* hexagonal iron(III) selenite (Fe2(SeO3)3) (space group No. 176): r2SCAN heat of formation -1.11 eV/atom; vs measured: Fe2(SeO3)3 (phase not stated): formation enthalpy = -1706.2 kJ/mol (298 K)